First-principles data

Calculations on a single cobalt solute atom on a substitutional site 4.6 Å below the (10-10) surface of ruthenium with rev-vdW-DF2 (remark: a lower magnetic state may have been missed) yield a height of Co relative to the top atomic plane of the clean surface of -4.61 Å, a Co off-centering distance of 0.02 Å, a nearest-neighbor Co–Ru distance of 2.62 Å, an atoms-in-molecules (AIM) charge of cobalt of 0.07 e and a greatest distance moved by a host atom of 0.04 Å.